DFT results

We ran HSE06 on Ta3Mo5 (Cmmm) and found that its volume per atom is 16 Å^3/atom.

We ran WC on Hf2ZrTi3Al6 (C2/m) (remark: doubtful: it includes the strain energy of another functional's geometry) and found that its enthalpy of mixing ΔH_mix from the P4/mmm end members HfTiAl2 and ZrTiAl2 is 0.099 meV atom⁻¹.

When InAl5N4P2 (P3m1) is calculated with r2SCAN, the ρ is 3.662 g/cm^3, the ⟨dNN⟩ is 1.993 Å, the length of lattice vector a is 3.164 Å, the lattice parameter c is 19.24 Å and the ⟨d⟩ from the In site to its 4 NNs is 2.994 Å.

When Ti2Ag (I4/mmm) is calculated with r2SCAN, the ρλ figure of merit for basal-plane transport is 18.42 10⁻¹⁶ Ω m² and the ρ0 × λ (∥ c) is 11.00 10⁻¹⁶ Ω m².

When ordered Rb0.5K0.5ZnP (P-3m1) is calculated with PET-OMat-S (machine-learned potential), the formation energy is -0.4 eV atom⁻¹.

We ran PET-OMat-S (machine-learned potential) on Ti3NiRh2 (P4/mmm) and found that its bulk modulus B is 174 GPa.

We ran Stillinger-Weber (force field) on ordered CdSe0.5Te0.5 (P3m1) and found that its volume per atom is 31 Å^3/atom.

When LiTiPtTl (F-43m) is calculated with MACE-MPA-0 (machine-learned potential), the G_VRH is 49.96 GPa, the polycrystalline Young's modulus (Hill) is 133.8 GPa, the c11 is 171.9 GPa, the c12 is 122.7 GPa, the c44 is 80.01 GPa and the Voigt-Reuss-Hill Poisson ratio ν_VRH is 0.340.

We ran PET-OMAD-S (machine-learned potential) on LiMgCuSn (F-43m) (remark: without LO-TO splitting) and found that its highest-frequency Γ mode without LO–TO splitting is 342 1/cm.

When Mn4Fe (I4/m) (under 6 GPa pressure) is calculated with PBEsol, the magnetization M is 1.0 Bohr magnetons per atom.

We ran DD-PBE0 on Al4BP5 (R3m) and found that its calculated bandgap energy is 1.9 eV.

When GeBiTe2Se (C2) (+0.5% (001) biaxial strain) is calculated with PET-OMat-S+D3(BJ) (machine-learned potential), the volume per atom is 31 Å^3/atom.

We ran PET-MAD-S 1.6 (machine-learned potential) on ordered Ag2ZnIn0.5Ga0.5 (Cmmm) and found that its formation energy is 0.0 eV atom⁻¹.

We ran evGW0@r2SCAN on Cs4RbCuO2Te (P4/mmm) (applied [110]–[001] shear of +2.25%) and found that its calculated bandgap energy is 1.9 eV.

When V3MoN4 (P-6m2) is calculated with HSE06, the calculated bandgap energy is 0.0 eV.

When Zr4SeS3 (I4mm) is calculated with LAK (remark: doubtful: it includes the strain energy of another functional's geometry), the enthalpy of mixing ΔH_mix from the P4/nmm end members ZrS and ZrSe is 15.20 meV atom⁻¹.

We ran PBEsol on ordered Ba0.25Sr0.25Ca0.5O (Cmmm) and found that its hole effective mass (harmonic mean over directions) is 1.014 m₀, its G_VRH is 55.47 GPa, its polycrystalline Young's modulus (Hill) is 139.5 GPa, its Γ-point frequency of the computational cell's topmost phonon branch is 485.5 1/cm, its Voigt-Reuss-Hill Poisson ratio ν_VRH is 0.257 and its speed of sound (longitudinal, polycrystalline) is 6.024 km/s.

We ran r2SCAN on HfZrO (P3m1) and found that its length of lattice vector a is 3.237 Å, its lattice parameter c is 5.185 Å, its ρ is 10.08 g/cm^3 and its ⟨dNN⟩ is 2.309 Å.

When Zr3VCo2 (Fmm2) is calculated with HSE06, the formation energy is 0.1 eV atom⁻¹.

We ran MACE-MPA-0 (machine-learned potential) on TaRu2Pt (C2/m) and found that its volume per atom is 15 Å^3/atom.

We ran MS1 on ordered TiS0.5Se1.5 (P-1) (remark: doubtful: it includes the strain energy of another functional's geometry) and found that its formation energy is -1.2 eV atom⁻¹.

We ran PBEsol on SrSnP2O8 (P-3) and found that its bulk modulus B is 52 GPa.

When WRuAl (I4mm) is calculated with HSE06, the DOS within ~0.2 eV of EF is 0.362 states/eV per atom and the ⟨vF⟩ is 5.973 10⁵ m/s.

We ran r2SCAN on BaMgS2 (Cmcm) (remark: without LO-TO splitting) and found that its highest-frequency Γ mode without LO–TO splitting is 411 1/cm.

We ran r2SCAN on BaB2PbO6 (R-3) (+3% (10-10) biaxial strain) and found that its volume per atom is 14 Å^3/atom.

We ran r2SCAN on WRuCoPt (Pmmm) (lattice parameters set to WRuCoNi values) and found that its magnetization M is 0.2 Bohr magnetons per atom.

When RuPtGa2 (Fm-3m) is calculated with vdW-DF-C09, the DOS within ~0.2 eV of EF is 0.427 states/eV per atom.

We ran LDA on ordered InTe0.5S0.5 (Pmn21) (-1% axial strain in the [001] direction) and found that its calculated bandgap energy is 1.0 eV.

We ran PET-MAD-S 1.6 (machine-learned potential) on ordered In0.5Al0.5P0.5As0.5 (Pmm2) (-1.5% axial strain in the [001] direction) (remark: without LO-TO splitting) and found that its highest-frequency Γ mode without LO–TO splitting is 416 1/cm.

When Ga3PSb2 (Imm2) is calculated with AM05, the volume per atom is 26 Å^3/atom.

We ran LDA on MnAuF6 (R-3) and found that its volume per atom is 11 Å^3/atom.

We ran r2SCAN on RbMg4SbBi2 (P4/mmm) (lattice parameters set to CsMg4SbBi2 values) and found that its ⟨dNN⟩ is 3.064 Å and its ⟨d⟩ from the Rb site to its 20 NNs is 4.454 Å.